First-principles data

We ran DD-PBE0 on HSE06 geometries on the Na_Zn–Ag_Zn complex in zincite (zinc oxide) (charge -1, spin 1/2, about Cs symmetry, nucleus: Ag with 4 O at 2.02 to 2.26 Å, part of the defect and with the most spin) (remark: transition-metal guests' couplings missed their lab check; sensitive to the k-mesh; rough, as it's sensitive to the k-mesh; the orbital term is left out, and may be large) and found that its Fermi contact term a for ¹⁰⁷Ag is 19.3 MHz and its b(¹⁰⁷Ag) (A∥ = a + 2b) is -28.6 MHz.